Formula  Space group  Case  Functional  Remark  Result  measured
BaCr10O15  Cmce  -  r2SCAN+U  -  formation energy per atom -2.34 eV atom⁻¹  -
GdGe28LiSe24Te6  Pm  -  r2SCAN  the magnetic order is undecided  magnetic moment per atom 0.12 μB per atom  -
KIn3Cr2V2Cl12  C2  -  r2SCAN  -  formation energy per atom -1.43 eV atom⁻¹  -
K2PtTe2  Immm  -  r2SCAN+rVV10  -  magnetic moment per atom 0.00 μB per atom  -
Sc3AlN2  P63/mmc  -  r2SCAN, harmonic  -  lowest zone-centre optical mode frequency calculated with r2SCAN (negative if imaginary) 67 cm⁻¹; highest Γ-point phonon frequency without LO-TO splitting (r2SCAN) 566 cm⁻¹; lowest cell-doubling phonon frequency (r2SCAN, negative if imaginary) 42 cm⁻¹; frequency of the leading phonon instability in r²SCAN (negative, 0 if no mode is unstable) 0 cm⁻¹; maximum phonon energy ħω_max (r²SCAN) 580 cm⁻¹; mean phonon wavenumber at the r²SCAN level 323 cm⁻¹  -
C15b Laves phase Cu4MgSn  -  -  r2SCAN  -  mean atomic volume 14.2 A^3/atom  -
ClGaS  P3c1  -  r2SCAN+D4  -  formation energy per atom -1.07 eV atom⁻¹  -
GaZr2SbSe2  P-4m2  (001) surface  r2SCAN  -  surface energy σ 0.44 J/m^2  -
Lu2O7S2Ti3  P21/m  -  HSE06  -  formation energy per atom -3.04 eV atom⁻¹  -
Ga2S2Se2Zn  P-421m  -  r2SCAN  -  crystal density 4.52 g cm⁻³; energy relative to competing phases 17 meV per atom; E_coh 3.40 eV atom⁻¹  -
Cs5CuSe12Y6  P321  -  r2SCAN+rVV10  -  ⟨γ⟩_Wulff 0.37 J/m^2; area fraction of the dominant facet family in the Wulff shape 59 %; equilibrium crystal shape (ECS) flatness 2.66; elongation of the equilibrium crystal shape 1; Wulff shape sphericity Ψ 0.76; formation energy ΔEf for a 5 nm crystallite -1.813 eV atom⁻¹  -
YZn2  Fd-3m  -  r2SCAN  -  crystal density 6.47 g cm⁻³; E_coh 2.74 eV atom⁻¹; D(EF) 0.518 per eV per atom  -
C2I2O2Os  P21/c  -  r2SCAN+rVV10  -  mean atomic volume 24.0 A^3/atom  -
As7Ba7CCu4LaO32  Pm  -  r2SCAN+U  -  formation energy per atom -2.14 eV atom⁻¹  -
nickel tantalate  P321  -  r2SCAN+U  -  crystal density 8.70 g cm⁻³; energy relative to competing phases -34 meV per atom  -
Bh-ordered CoPt  -  -  r2SCAN  -  largest atomic magnetic moment 2.15 μB; volume magnetization μ0M 1.03 T; abs(P(EF)) 64 %; lowest energy among non-FM spin configurations, referenced to FM 172.3 meV per magnetic atom  CoPt (CuAuI type, P4/mmm): ordered moment 1.6 μB (for Co, atomically ordered); CoPt (L1_0, P4/mmm): saturation magnetisation 1.01 T
BCo8Ir10Mn2  R3m  -  r2SCAN  -  formation energy per atom -0.03 eV atom⁻¹  -
ordered Mg0.3Zn0.7F2  Cmmm  -  HSE06  -  theoretical band-gap energy 6.54 eV  -
PrRu2Si2  Fddd  -  r2SCAN  -  crystal density 7.12 g cm⁻³; energy relative to competing phases 72 meV per atom; D(EF) 0.55 per eV per atom  -
Cd3Pb5S8  R-3m  -  r2SCAN+rVV10  -  mean atomic volume 23.8 A^3/atom  -
Os2SiTa  Fm-3m  (111) surface plane  r2SCAN  perhaps lowered by a distortion  surface energy σ 1.26 J/m^2  -
C2N2SrZr3  R-3m  (01-18) surface plane  r2SCAN  -  electron work function 2.94 eV  -
BiSe2  C2/m  (001) surface  HSE06, as a correction to r2SCAN+rVV10  -  ionization potential from the HSE06 hybrid functional 5.09 eV; HSE06 electron affinity of the most stable surface 3.93 eV  -
As2CsCu4  R-3m  -  r2SCAN  -  mean atomic volume 19.5 A^3/atom  -